Computed values

Task: estimate the optB88-vdW//rev-vdW-DF2 result for the reaction Ru(hfac)(CO)2* → Ru(hfac)(CO)* + CO* on Ru(0001) (hfac: hexafluoroacetylacetonate) (remark: this method puts whole depositions too far uphill).
Answer: reaction energy (each species adsorbed separately) 0.07 eV

Task: estimate the r²SCAN+rVV10 result for pyrrole adsorbed on bare TiN(100) (1.16 nm² cell) (remark: not checked against measurements).
Answer: molecular adsorption energy (negative if bound) -0.80 eV

Task: estimate the PBEsol on HSE06 geometries result for Au_Si in quartz (SiO2) in P3_221 (charge 0, spin 1/2, about C1 symmetry, nucleus: Au with 4 O at 1.88 to 1.92 Å, part of the defect, 1.88 Å from the atom with the most spin) (remark: transition-metal guests' couplings missed their lab check; the orbital term is left out, and may be large).
Answer: isotropic ¹⁹⁷Au hyperfine coupling a -47.0 MHz and axial ¹⁹⁷Au hyperfine coupling b (A∥ = a + 2b) -12.8 MHz

Task: estimate the r²SCAN+rVV10 result for an isolated slab with 6 metal-atom layers built from bulk ferroelectric Pca21 HfO2 in the (100) orientation (polar axis c, 1×2 cell, bare, doped with 2 La for Hf and 1 O vacancy per 51 Å² cell, dopants in the middle layers) (remark: not checked against measurements; the doped film is only metastable; the k-mesh can miss a band edge).
Answer: ionisation energy (face with the higher vacuum level) 7.67 eV, ionisation energy (face with the lower vacuum level) 6.87 eV, electron affinity (face with the higher vacuum level) 4.30 eV, electron affinity (face with the lower vacuum level) 3.50 eV and computed band gap (counting any surface states) 3.36 eV

Task: estimate the DD-PBE0 result for N on O's site in amorphous Ga-Zn oxide (Ga:Zn = 1:2) (at an O site originally bonded to Ga at 1.85 Å, Zn at 1.97 Å, Zn at 2.02 Å, Zn at 2.12 Å, Fermi level at the conduction band minimum, against ½N2 and ½O2) (remark: a learned potential made the glass; not checked against measurements, and a related check on crystals missed; a single hole may be bound too weakly; one site in one model).
Answer: formation energy (charge 0) 4.80 eV

Task: estimate the ωB97M-V//ωB97X-D3(BJ) result for the gas-phase dissociative electron attachment e⁻ + VO(OMe) → V(OMe) + O⁻ (remark: not checked against measurements; unsure, as CCSD(T) disagrees).
Answer: thermochemical threshold energy at 0 K 4.89 eV

Task: estimate the RPBE on rescaled r²SCAN geometries result for the W-N pair (W on Al's site and interstitial N) in Al in Fm-3m (108-site supercell, 3.50 Å apart, sharing 2 host neighbours, N beside 4 Al) (remark: not checked against measurements; takes r2SCAN's k-mesh correction, which is too large for this functional; the interaction reaches far, so further shells and periodic images may matter; may not be converged with the k-mesh).
Answer: binding energy (positive if they attract) -0.059 eV

Q: What does PBEsol (partly with r²SCAN force constants) + T-matrix and Boltzmann transport give for Na_Si in 4H-SiC in P6_3mc (polytype 4H, quasicubic silicon site, charge-neutral with 3 unpaired electrons, 1×10^20 defects per cm³, RTA solution at 300 K) (remark: the same calculation in r2SCAN missed its lab check; leaves out scattering by the defect's spin or reorientation; the change in the bonds probably reaches beyond the atoms calculated; from a small supercell, whose images affect the defect strongly)?
A: The phonon frequency (below which 50% of the heat is carried) is 2.6 THz and the phonon mean free path (below which 50% of the heat is carried) is 1400 nm.

Q: What does r²SCAN give for Mg_Al in rhombohedral AlF3?
A: The unpaired electrons (charge 0) is 1 and the unpaired electrons (charge -1) is 0.0.

Q: What does ωB97M-V//ωB97X-D3(BJ) give for gaseous TaF5(OH2) (name: aquapentafluorotantalum)?
A: The Ta 5d share of the extra electron's orbital in the relaxed anion is 69 %, the F 2p share of the extra electron's orbital in the relaxed anion is 17 %, the Ta 6s share of the extra electron's orbital in the relaxed anion is 4 %, the share of the extra electron's orbital in the relaxed anion that lies outside the free atoms' occupied shells is 8 % and the root-mean-square radius of the extra electron's orbital in the relaxed anion is 1.4 Å.

Q: What does r²SCAN give for C_i in Cu in Fm-3m?
A: The relaxation volume (216-site supercell) is 9.6 Å³, the distance from the defect atom to the nearest Cu atom is 1.91 Å and the Bader charge of the C defect atom is -1.01 e.

Task: estimate the ωB97M(2)//PBE0-D3(BJ) result for the gas-phase reaction GaCl2(hmds) → GaCl2 + hmds (hmds: bis(trimethylsilyl)amido) (remark: not checked against measurements).
Answer: bond dissociation enthalpy at 298 K 394.4 kJ/mol

Task: estimate the detailed balance with unit sticking on rev-vdW-DF2 result for CH3Cl* on NiSi(010) (Ni/Si termination, cell with b < a < c) (remark: this method missed its lab check on binding energies).
Answer: log10 of the desorption rate constant in s⁻¹ (200 °C) 11.4, log10 of the desorption rate constant in s⁻¹ (300 °C) 12.0 and log10 of the desorption rate constant in s⁻¹ (400 °C) 12.3

Q: What does r²SCAN+rVV10 give for a surface O atom (bonded to 2 Ti, and to Ti of the adsorbate; 1.2 Å below the adsorbate-free surface's top heavy atom) beside the adsorbed product of the step O-H* + O-Ti(NMe2)3* → (O)2Ti(NMe2)2* + HNMe2 (earlier: Ti(NMe2)4 binds at O-H and loses NMe2 as HNMe2) on hydroxylated (001) surface of anatase TiO2 with 4.7 terminal OH groups per nm² (surface coverage 0.78 nm⁻²) (remark: the real surface's full reconstruction is left out; the product may have lower forms)?
A: The shortest bond length O-Ti is 1.91 Å, the longest bond length O-Ti is 2.38 Å and the bond length O-Ti (to the adsorbate) is 1.95 Å.

Q: What does LAK + Boltzmann transport with a constant relaxation time give for K2Cu5Te5 in Cmcm (r2SCAN-relaxed structure, a < b < c) (remark: the same calculation in r2SCAN missed its lab check on Hall coefficients for a constant mean free path; without dispersion, so weakly bound layers or chains may lie too far apart; a component's sign depends on the scattering that is assumed; may not be converged; so anisotropic that a polycrystal's value can lie far from the mean; numerically unsure, as it hardly conducts in one direction)?
A: The ordinary weak-field Hall coefficient at 295 K (negative if electron-like) (field along a) is -38.6 ×10⁻¹⁰ m³/C, the ordinary weak-field Hall coefficient at 295 K (negative if electron-like) (field along b) is 20.5 ×10⁻¹⁰ m³/C, the ordinary weak-field Hall coefficient at 295 K (negative if electron-like) (field along c) is -5.37 ×10⁻¹⁰ m³/C and the ordinary weak-field Hall coefficient at 295 K (negative if electron-like) (averaged over directions) is -7.82 ×10⁻¹⁰ m³/C.

Q: What does r²SCAN give for Pd at the Σ5 symmetric tilt grain boundary with [001] tilt axis and (210) GB plane in bcc Mo (solute concentration at the boundary of 1 atom/0.89 nm²) (remark: not checked against measurements)?
A: The free-surface segregation energy from a substitutional site in bulk Mo (negative if bound) (solute at its most stable site on either fracture surface) is -2.01 eV.

Q: What does PBE0-D3(BJ)//ωB97X-D3(BJ) give for gaseous RhCl4⁻ (triplet, anion of: rhodium tetrachloride)?
A: The electronic energy of the singlet relative to the triplet is 0.34 eV.

Task: estimate the r²SCAN on HSE06 geometries result for the Al_Si–Au_Si pair in Si-I (charge -1, spin 1/2, about Cs symmetry, nucleus: Si with 3 Si at 2.32 to 2.37 Å and 1 Au at 2.40 Å, with the most spin, mean of 2 alike) (remark: the isotropic part lacks core polarization).
Answer: isotropic ²⁹Si hyperfine coupling a -90.2 MHz and axial ²⁹Si hyperfine coupling b (A∥ = a + 2b) -21.3 MHz

Q: What does r²SCAN+rVV10 give for the reaction N-HfCl(NH2)2* + NH3 → N-Hf(NH2)3* + HCl (co-reactant's ligand exchange; following N-H* + HfCl4 → N-HfCl3* + HCl and then N-HfCl3* + NH3 → N-HfCl2(NH2)* + HCl and then N-HfCl2(NH2)* + NH3 → N-HfCl(NH2)2* + HCl; the grafted Hf is bonded to one N and three NH2 of the surface) on β-Si3N4(0001) surface with 6.0 NH2/nm² and 6.0 NH/nm² (A = 1.50 nm² per surface cell) (remark: this method missed its lab check on barriers)?
A: The activation barrier (from the adsorbed state) is 0.84 eV, the transition-state energy (relative to the separated reactants) is 0.35 eV, the reverse barrier (from an intermediate) is 0.86 eV and the overall barrier (largest rise from any state to a later one, desorption included) is 2.10 eV.

Task: estimate the r²SCAN result for a Si vacancy near the interface of SiO2 on 4H-SiC(11-20) (in 4H-SiC, 5.3 Å from interface 2, site coordinated by 4 C) (remark: one site in one model; the defect moves or rebonds away from this site; the same calculation in HSE06 missed its lab check).
Answer: transition level above valence band of 4H-SiC (+2/+1) 0.89 eV, transition level above valence band of 4H-SiC (+1/0) 1.51 eV and transition level above valence band of 4H-SiC (0/-1) 1.20 eV

Task: estimate the r²SCAN+rVV10 result for a free-standing θ-Al2O3(001) slab (C2/m) with 6 cation layers (2×1 slab with HF adsorbed on both sides, 3 per 34 Å² on each, indexed to a 11.8 × 2.9 × 5.6 Å cell) (remark: not checked against measurements).
Answer: change from the bulk in the spacing between cation layers 1 and 2 (counted from the surface, mean of both faces) 0.1 %, change from the bulk in the spacing between cation layers 2 and 3 (counted from the surface, mean of both faces) 0.1 % and change from the bulk in the spacing between cation layers 3 and 4 (counted from the surface, mean of both faces) 0.0 %

Task: estimate the r²SCAN-D4//ωB97X-D3(BJ) result for the gas-phase dissociative electron attachment e⁻ + Zn(NHtBu)2 → Zn(NHtBu) + NHtBu⁻ (remark: not checked against measurements).
Answer: thermochemical threshold energy at 0 K 2.56 eV

Q: What does transition-state theory on r²SCAN+rVV10 give for the reaction Ru(EtCp)2 → C14H17Ru* + H* (by C-H scission; Ru(EtCp)2 = bis(ethylcyclopentadienyl)ruthenium) on amorphous MoO3 with 4.1 × 10¹⁴ OH/cm² (model of Mo native oxide) (1.46 nm² surface unit cell, gas-phase pressure of 10 Pa) (remark: this method missed its lab check on sticking probabilities; a by-product's leaving isn't counted; a lower path may exist; an electron probably moves on adsorption; its electronic state is in doubt; one patch of a glass that a learned potential made; the adsorbed molecule is an ion; the product can fall back, so it assumes a further step that takes 1 s; with estimated vibrations)?
A: The log10 of the net rate per site in s⁻¹, ignoring competing reactions (150 °C) is -6.0, the log10 of the net rate per site in s⁻¹, ignoring competing reactions (250 °C) is -2.9, the log10 of the net rate per site in s⁻¹, ignoring competing reactions (350 °C) is -3.8 and the log10 of the net rate per site in s⁻¹, ignoring competing reactions (450 °C) is -5.2.

Q: What does LDA give for polar orthorhombic (Pca21) ZrO2 with La on 3.12% of the cation sites, Gd on 3.12% of the cation sites and compensating vacancies on 1.56% of the O sites (stress-free, one quasi-random Zr30LaGdO63 cell, uniform polarization reversal through the tetragonal structure) (remark: the same calculation in r2SCAN+rVV10 missed its lab check; real films switch at far lower fields)?
A: The intrinsic coercive field from the path's steepest slope (forward) is 9.3 MV/cm and the intrinsic coercive field from the path's steepest slope (backward) is 7.4 MV/cm.